{"compound": "amorphous oxide with a metal composition of In:Ga:Zn = 1:1:2", "system": "Zn atom (neighbours O at 1.89, 1.96, 2.00 and 2.11 Å; nearest metal Zn at 3.19 Å; 2.59 Å from the defect) at interstitial H (charge +1; as a hydroxyl; nearest metals Zn at 2.4 Å, Zn at 2.6 Å, Ga at 2.6 Å, In at 2.8 Å and Ga at 2.8 Å)", "method": "DFT (r2SCAN)", "remark": "such values missed their lab check; a learned potential made the glass", "QCC C_Q for Zn-67 [MHz]": 22.2, "EFG asymmetry parameter η": 0.75}
{"compound": "amorphous In-Zn mixed oxide with a molar In-to-Zn ratio of 1:5", "system": "Zn atom (bonded to 4 O at 1.92 to 2.07 Å) (the lower in coupling of 2 such), non-defective cell, melt-quench realization 6", "method": "LAK on r2SCAN geometries", "remark": "such values missed their lab check; a learned potential made the glass", "QCC C_Q for Zn-67 [MHz]": 16.7}
{"compound": "amorphous Ga-Zn mixed oxide with a molar Ga-to-Zn ratio of 1:2", "system": "Zn atom (bonded to 4 O at 1.86 to 2.12 Å), non-defective cell, melt-quench realization 6", "method": "LAK on r2SCAN geometries", "remark": "such values missed their lab check; a learned potential made the glass", "QCC C_Q for Zn-67 [MHz]": -35.7}
{"compound": "amorphous oxide with a metal composition of In:Ga:Zn = 1:3:2", "system": "Zn atom (bonded to 4 O; 3.10 Å from the defect) at interstitial H (charge -1; as H on metal; nearest metals Ga at 1.6 Å, Zn at 2.3 Å, Zn at 2.4 Å, Ga at 2.7 Å and Zn at 3.1 Å)", "method": "HSE06 on r2SCAN geometries", "remark": "such values missed their lab check; a learned potential made the glass; usually not the lowest form at this charge", "QCC C_Q for Zn-67 [MHz]": 20.8}
{"compound": "amorphous oxide with a metal composition of In:Ga:Zn = 2:1:3", "system": "Zn atom (bonded to 5 O; 3.32 Å from the defect) at two interstitial H from a split H2 (charge 0; as one H on metal and a hydroxyl; the metals nearest to either H are Zn at 1.7 Å, Zn at 1.8 Å, Zn at 2.2 Å, In at 2.6 Å and In at 2.8 Å)", "method": "DFT (r2SCAN)", "remark": "such values missed their lab check; a learned potential made the glass", "QCC C_Q for Zn-67 [MHz]": -19.4, "EFG asymmetry parameter η": 0.47}
{"compound": "amorphous oxide with a metal composition of In:Ga:Zn = 1:2:1", "system": "Zn atom (bonded to 4 O; 3.30 Å from the defect) at interstitial H (charge +1; as a hydroxyl; nearest metals Ga at 2.3 Å, Ga at 2.6 Å, In at 2.7 Å, Ga at 2.8 Å and In at 3.0 Å)", "method": "LAK on r2SCAN geometries", "remark": "such values missed their lab check; a learned potential made the glass", "QCC C_Q for Zn-67 [MHz]": -12.1}
{"compound": "amorphous In-Zn mixed oxide with a molar In-to-Zn ratio of 1:1", "system": "Zn atom (bonded to 4 O; 2.50 Å from the defect) at interstitial H (charge -1; as a hydroxyl; nearest metals In at 2.2 Å, Zn at 2.3 Å, Zn at 2.3 Å, Zn at 2.5 Å and Zn at 2.8 Å)", "method": "DFT (r2SCAN)", "remark": "such values missed their lab check; a learned potential made the glass; it may ionize in a larger cell; metals trap two of the electrons, and in HSE06 such forms are almost never as stable as charge +1", "QCC C_Q for Zn-67 [MHz]": -18.0, "EFG asymmetry parameter η": 0.72}
{"compound": "amorphous In-Zn mixed oxide with a molar In-to-Zn ratio of 1:2", "system": "Zn atom (bonded to 4 O at 1.94 to 2.07 Å), non-defective cell, melt-quench realization 7", "method": "LAK on r2SCAN geometries", "remark": "such values missed their lab check; a learned potential made the glass", "QCC C_Q for Zn-67 [MHz]": 12.8}
{"compound": "amorphous Ga-Zn mixed oxide with a molar Ga-to-Zn ratio of 1:5", "system": "Zn atom (bonded to 4 O; 3.29 Å from the defect) at interstitial H (charge -1; as a hydroxyl; nearest metals Zn at 2.5 Å, Zn at 2.6 Å, Zn at 2.7 Å, Zn at 2.8 Å and Zn at 2.9 Å)", "method": "HSE06 on r2SCAN geometries", "remark": "such values missed their lab check; a learned potential made the glass; metals trap two of the electrons, and in HSE06 such forms are almost never as stable as charge +1; includes a lasting rearrangement of the glass", "QCC C_Q for Zn-67 [MHz]": -16.1}
{"compound": "amorphous In-Zn oxide (In:Zn = 2:1)", "system": "Zn atom (bonded to 4 O; 3.84 Å from the defect) at an O vacancy with one H 2.8 Å away (charge -1; as H on metal; the missing O was bonded to 3 In; the metals nearest to the vacant site are In at 1.4 Å, Zn at 2.0 Å, Zn at 2.4 Å, In at 2.5 Å and Zn at 3.2 Å)", "method": "HSE06 on r2SCAN geometries", "remark": "such values missed their lab check; a learned potential made the glass; the structure isn't a minimum in HSE06; it may ionize in a larger cell; metals trap two of the electrons, and in HSE06 such forms are almost never as stable as charge +1", "QCC C_Q for Zn-67 [MHz]": 18.0}
{"compound": "amorphous oxide with a metal composition of In:Ga:Zn = 2:1:2", "system": "Zn atom (bonded to 4 O at 1.88 to 2.04 Å), non-defective cell, melt-quench realization 5", "method": "r2SCAN with semicore states", "remark": "such values missed their lab check; a learned potential made the glass", "QCC C_Q for Zn-67 [MHz]": 34.9}
{"compound": "amorphous In-Zn oxide (In:Zn = 5:1)", "system": "Zn atom (bonded to 4 O at 1.94 to 2.07 Å), defect-free, quenched sample 3", "method": "LAK on r2SCAN geometries", "remark": "such values missed their lab check; a learned potential made the glass", "QCC C_Q for Zn-67 [MHz]": -14.3}
{"compound": "amorphous In-Ga-Zn oxide (In:Ga:Zn = 1:1:4)", "system": "Zn atom (bonded to 4 O; 3.16 Å from the defect) at an O vacancy (charge +2; the missing O was bonded to 1 Ga and 2 Zn; nearest metals Zn at 2.1 Å, Zn at 2.3 Å, Ga at 2.9 Å, Zn at 3.1 Å and Zn at 3.2 Å)", "method": "HSE06 on r2SCAN geometries", "remark": "such values missed their lab check; a learned potential made the glass; the sign means little, as η is near 1", "QCC C_Q for Zn-67 [MHz]": 14.6}
{"compound": "amorphous Ga-Zn mixed oxide with a molar Ga-to-Zn ratio of 1:1", "system": "Zn atom (bonded to 4 O; 3.63 Å from the defect) at an O vacancy holding one H (charge -1; as H on metal; the missing O was bonded to 1 Ga and 3 Zn; nearest metals Ga at 1.8 Å, Zn at 2.6 Å, Zn at 2.6 Å, Zn at 2.7 Å and Ga at 2.8 Å)", "method": "DFT (r2SCAN)", "remark": "such values missed their lab check; a learned potential made the glass; metals trap two of the electrons; includes a lasting rearrangement of the glass", "QCC C_Q for Zn-67 [MHz]": -14.6, "EFG asymmetry parameter η": 0.68}
{"compound": "amorphous In-Ga-Zn oxide (In:Ga:Zn = 1:3:6)", "system": "Zn atom (bonded to 4 O; 3.39 Å from the defect) (the lower in coupling of 2 such) at an O vacancy holding one H (charge -1; as H on metal; the missing O was bonded to 1 Ga and 2 Zn; nearest metals Ga at 1.8 Å, Zn at 1.9 Å, Zn at 2.5 Å, Ga at 2.9 Å and Zn at 3.4 Å)", "method": "DFT (r2SCAN)", "remark": "such values missed their lab check; a learned potential made the glass; it may ionize in a larger cell; metals trap two of the electrons, and in HSE06 such forms are almost never as stable as charge +1", "QCC C_Q for Zn-67 [MHz]": 13.3, "EFG asymmetry parameter η": 0.37}
{"compound": "amorphous oxide with a metal composition of In:Ga:Zn = 1:4:1", "system": "Zn atom (bonded to 3 O at 1.91 to 1.93 Å), non-defective cell, melt-quench realization 4", "method": "r2SCAN with semicore states", "remark": "such values missed their lab check; a learned potential made the glass", "QCC C_Q for Zn-67 [MHz]": 50.5}
{"compound": "amorphous Ga-Zn mixed oxide with a molar Ga-to-Zn ratio of 2:1", "system": "Zn atom (bonded to 4 O at 1.93 to 1.99 Å), non-defective cell, melt-quench realization 8", "method": "r2SCAN with semicore states", "remark": "such values missed their lab check; a learned potential made the glass; the sign means little, as η is near 1", "QCC C_Q for Zn-67 [MHz]": 11.8}
{"compound": "a-InGaZnO₄ obtained at a quenching rate of 3 K ps⁻¹", "system": "Zn atom (neighbours O at 1.97, 1.99 and 2.02 Å; H at 1.66 Å; nearest metal Zn at 3.02 Å; 1.66 Å from the defect) at an O vacancy holding one H (charge -1; as H on metal; the missing O was bonded to 2 In and 2 Zn; nearest metals In at 1.7 Å, Zn at 1.9 Å, In at 2.1 Å, Zn at 2.4 Å and Ga at 3.4 Å)", "method": "HSE06 on r2SCAN geometries", "remark": "such values missed their lab check; a learned potential made the glass; it may ionize in a larger cell; metals trap two of the electrons, and in HSE06 such forms are almost never as stable as charge +1", "QCC C_Q for Zn-67 [MHz]": 14.6, "EFG asymmetry parameter η": 0.25}
{"compound": "amorphous In-Zn mixed oxide with a molar In-to-Zn ratio of 1:3", "system": "Zn atom (bonded to 4 O and 1 H; to 5 O without the defect; 2.16 Å from the defect) at an O vacancy holding two H (charge +2; as one H on metal and a hydroxyl; the missing O was bonded to 1 In and 3 Zn; nearest metals In at 1.9 Å, Zn at 2.2 Å, Zn at 2.2 Å, Zn at 2.3 Å and In at 3.3 Å)", "method": "LAK on r2SCAN geometries", "remark": "such values missed their lab check; a learned potential made the glass", "QCC C_Q for Zn-67 [MHz]": -17.8}
{"compound": "amorphous oxide with a metal composition of In:Ga:Zn = 3:1:2", "system": "Zn atom (bonded to 4 O; 3.42 Å from the defect) at an O vacancy (charge +2; the missing O was bonded to 2 In, 1 Ga and 1 Zn; nearest metals In at 1.9 Å, Ga at 2.0 Å, In at 2.6 Å, In at 2.9 Å and Zn at 3.2 Å)", "method": "LAK on r2SCAN geometries", "remark": "such values missed their lab check; a learned potential made the glass; includes a lasting rearrangement of the glass; the sign means little, as η is near 1", "QCC C_Q for Zn-67 [MHz]": 5.2}